Computed values

β-Si3N4 in P63/m, interstitial H next to interstitial H, net spin 1 μB at charge -1 and 0 μB at charge -2, in a metastable form at charge -2 by DD-r2SCAN (remark: one charge is never the lowest (negative U); a lower electronic state was found; the pair isn't bound at some charges; such barriers missed their lab check, and real ones can be far lower) → classical e⁻ capture barrier (CCD curve crossing, q_initial = -1) 0.15 eV, Marcus activation energy for electron capture by the defect in charge state -1 0.14 eV, Marcus barrier for valence-band hole capture by the -2 charge state 2.45 eV
SiHCl3 adsorbed on bare Pt(111), coverage 0.94 per nm², intact by r2SCAN+rVV10 (remark: at best metastable, as a reacted form is lower in r2SCAN+rVV10) → sum of the net atomic Bader charges over the adsorbate 0.05 e, adsorption-induced work function change -0.77 eV
the reaction Ti(CH3)Cl3* → Ti(CH3)Cl2* + Cl* on Al-terminated γ-TiAl(110) precovered with 8.8 Cl per nm², 1.37 nm² cell by rev-vdW-DF2 (remark: this method missed its lab check on clean surfaces' barriers; the surface itself rearranges; counts from the reactant's rearranged layer; the top may be too high, as its layer is in a higher form than the reactant's; the search may have missed a lower arrangement of the layer; may include a further rebuilding of the surface; the layer is metastable; only an estimate, as no saddle converged; it binds differently on the clean surface) → difference in gas-referenced transition-state energy between the covered and clean surfaces (covered − clean) 4.04 eV
bare Ge(100) slab with p(2×2) dimer buckling, surface Ge atom (bonded to 3 Ge, and to Zr of the adsorbate; 0.3 Å below the adsorbate-free surface's top heavy atom) beside intact adsorbed ZrCl4, coverage 0.78 per nm² by PBEsol ΔSCF on r2SCAN+rVV10 geometries (remark: its lab check passed, but had no case like this; a 3p hole stands in for the 3d one) → binding energy Eb of the germanium 3d5/2 level with respect to the vacuum level of the surface without adsorbates (calibrated to one measured line) 33.54 eV, Ge 3d5/2 CLS relative to the substrate component -0.29 eV
reaction Rh(cod)(Cp)* → Rh(Cp)* + cod* on Rh(111) precovered with 5.1 H per nm², 1.57 nm² cell, cod: 1,5-cyclooctadiene by harmonic transition-state theory on RPBE//rev-vdW-DF2 (remark: DFT didn't follow the whole path; may be too fast, as any rise to the separated fragments isn't counted; the reactant is unbound in this method, so this means little) → log10 of the forward rate constant in s⁻¹ at 200 °C -5.7, log10 of the forward rate constant in s⁻¹ at 300 °C -2.2, log10 of the forward rate constant in s⁻¹ at 400 °C 0.2
bare Mo(110), band of the W-F stretch of F bonded to Mo and W (2 modes per cell) at the reacting site after the step WF6 → WF5* + F*, 1.1 nm² cell by DFT (PBEsol) (remark: not checked against measurements; the product may have lower forms) → integrated IR absorption intensity per cell, polarised along the surface normal 3.7 km/mol
amorphous mixed oxide of indium, gallium and zinc in the atomic proportions 10:1:1, O atom (bonded to 3 In and 1 Zn; 3.35 Å from the defect) at an O vacancy (charge +2; the missing O was bonded to 4 In; nearest metals In at 2.0 Å, In at 2.2 Å, In at 2.3 Å, In at 2.3 Å and Ga at 3.4 Å) by r2SCAN meta-GGA (remark: not checked against measurements; a learned potential made the glass; without the cell's charged background, about 0.2 eV higher per unit of positive charge; with the core hole its sign may differ) → ΔEB(O 1s, initial state) with respect to the pristine-film O average 0.20 eV, change in the atom's initial-state O 1s binding energy on introducing the defect 0.10 eV
oxidative addition reaction CuI + CH3OH → CuH(CH3O)I in the gas phase by ωB97X-D3(BJ) (remark: a species has a lower, rearranged form; a species is a high-lying triplet, not what would really form) → Cu Hirshfeld charge (product) 0.42 e
Ga2O3 (amorphous), O atom (bonded to 3 Ga at 1.83 to 2.18 Å), defect-free, quenched sample 8 by r2SCAN meta-GGA (remark: such values missed their lab check; a learned potential made the glass) → ¹⁷O quadrupole coupling C_Q (eQV_zz/h) 5.94 MHz, EFG tensor asymmetry 0.36
bare θ-TaN(0001), ending in Ta, C atom (in C3H7O; bonded to 3 H and C; one of 2 alike) of reacted iPrOH (split into C3H7O (on Ta) and H (on Ta)), coverage 1.12 per nm² by RPBE ΔSCF on r2SCAN+rVV10 geometries (remark: its lab check passed, but had no case like this; the surface is metastable, as it has a lower form; other products may be lower) → C 1s binding energy (referenced to the Fermi level, calibrated to one measured line) 284.86 eV
Al1 N1, vacancy–Y complex (V_Al–Y_Al), charge -1, spin 1, about Cs symmetry, nucleus: N with 2 Al at 1.78 to 1.79 Å and 1 Y at 2.10 Å, 3.16 Å from the atom with the most spin by r2SCAN on HSE06 geometries → spin-up minus spin-down electron count in the atom's Voronoi cell 0.275 electrons
rhombohedral MoS2, vanadium at the Mo position, in the growth that favours it most, with chemical potentials relative to the elements of -3.09 eV for V and -2.86 eV for Mo by r2SCAN+rVV10 with HSE06 band edges (remark: not checked against measurements) → E_form at the VBM (q = -1) 0.41 eV, defect formation energy at mid-gap -0.30 eV
gaseous In(allyl)Me2, name: (allyl)dimethylindium by r2SCAN-D4//ωB97X-D3(BJ) (remark: not checked against measurements) → EA_ad 0.62 eV, anion vertical electron detachment energy (VEDE) 1.23 eV
amorphous indium-gallium oxide (3:1 In:Ga), In atom (bonded to 6 O at 2.11 to 2.41 Å), defect-free, quenched sample 8 by r2SCAN meta-GGA (remark: such values missed their lab check, which had only other elements; a learned potential made the glass) → ¹¹⁵In NMR quadrupolar coupling parameter C_Q -139 MHz, EFG tensor asymmetry 0.85
Ga_Sn–V_S complex in free-standing monolayer 1T-SnS2 by r2SCAN+rVV10 (remark: such values missed their lab check) → double donor level (+2/+1) above Ev -0.80 eV, double donor level (+2/+1) below Ec 2.75 eV, (+2/+1) transition level referenced to vacuum -7.91 eV, donor level (+1/0) above Ev 1.40 eV, donor level (+1/0) below Ec 0.55 eV, (+1/0) transition level referenced to vacuum -5.71 eV
AsH3 adsorption on GaN(0001) covered by OH on 0.75 and H2O on 0.25 of the top Ga atoms, coverage 0.95 per nm², intact by r2SCAN+rVV10 (remark: the slab has an unscreened polarization field; the surface is metastable, as it has a lower form) → shortest non-bonded adsorbate As to surface H distance 2.85 angstrom, largest change in As-H bond length on adsorption 0.003 angstrom
clean W(110) surface after uptake of 14.2 S atoms/nm², reaction S(g) → S(surface), 0.85 nm² cell by RPBE//r2SCAN+rVV10 (remark: r2SCAN+rVV10 missed its lab check; a rebuilt layer, which a real surface needn't reach) → mean differential reaction energy over the range from zero to this coverage -4.39 eV
the reaction SiHCl3* → SiCl3* + H* on Si-terminated PtSi(011) (axes b < a < c) precovered with 3.8 CH3 per nm², 1.58 nm² cell by rev-vdW-DF2 → d(Si–H) at the transition state for the bond being cleaved 1.54 angstrom, transition-state imaginary-mode wavenumber with immobile slab atoms, sign dropped 78 cm⁻¹, transition-state net Bader charge of the adsorbate -0.26 e, zero-point energy correction to the forward activation energy -0.05 eV
amorphous indium-gallium oxide (1:1 In:Ga), In atom (bonded to 5 O and 1 H; to 6 O without the defect; 1.99 Å from the defect) at an O vacancy holding one H (charge +1; as H on metal; the missing O was bonded to 3 In and 1 Ga; nearest metals In at 2.5 Å, In at 2.5 Å, In at 2.7 Å, Ga at 2.7 Å and In at 3.0 Å) by r2SCAN meta-GGA (remark: not checked against measurements; a learned potential made the glass; includes a lasting rearrangement of the glass; without the cell's charged background, about 0.2 eV higher per unit of positive charge; with the core hole its sign may differ) → ΔEB(In 1s, initial state) with respect to the pristine-film In average -0.05 eV, change in the atom's initial-state In 1s binding energy on introducing the defect -0.07 eV
gaseous InH3(AsH3), name: (arsine)trihydridoindium by binary-encounter-Bethe (BEB) theory on G0W0 levels//ωB97X-D3(BJ) (remark: not checked against measurements) → electron-impact TICS at 100 eV 10.5 Å², electron-impact TICS at 200 eV 8.14 Å², electron-impact TICS at 500 eV 4.78 Å², electron-impact TICS at 1000 eV 2.91 Å²
amorphous SiC:H with a hydrogen content of 42 at.% (simulation cell Si40C44H60), reaction Si-Si + CH3OH → Si-OCH3 + H-Si of one molecule with one Si-Si bond, mean over 3 typical bonds by r2SCAN+rVV10 (remark: barely checked against measurements; the glass is a bond-switching model; probably about 0.2 eV too low, to judge by coupled cluster on molecules; many such bonds gave no path) → ETS (vs. free gas + empty glass) 2.72 eV, Ea (from the molecule's lowest state next to the bond) 1.63 eV
zircon-type HfSiO4, Fe at the Hf position (Fe_Hf), charge -1, spin 5/2, about D2d symmetry, nucleus: O with 1 Si at 1.61 Å, 1 Hf at 2.06 Å and 1 Fe at 2.32 Å, 2.32 Å from the atom with the most spin, mean of 4 alike by PBEsol on HSE06 geometries → isotropic part of the ¹⁷O hyperfine tensor -6.63 MHz, electron–nuclear dipolar coupling constant T for ¹⁷O (A∥ = A_iso + 2T) -3.11 MHz, CQ(¹⁷O) -2.50 MHz, spin-up minus spin-down electron count in the atom's Voronoi cell 0.084 electrons
Mo3 Si1 in Pm-3n, suspended (100)-oriented film, 1.41 nm in thickness,, 11 atomic layers, both faces Mo/Si-terminated by r2SCAN meta-GGA (remark: this method missed its lab check on elements' work functions) → workfunction ϕ 4.62 eV
surface reaction AlI3* + CuCl* → AlClI3* + Cu* on an Al/Cu-terminated θ-CuAl2(101) slab by optB88-vdW//rev-vdW-DF2 (remark: the same calculation in rev-vdW-DF2 missed its lab check; the path's real top is probably higher; only an estimate, as no saddle converged; further bonds break past the saddle) → activation energy relative to the separately adsorbed reactants 0.45 eV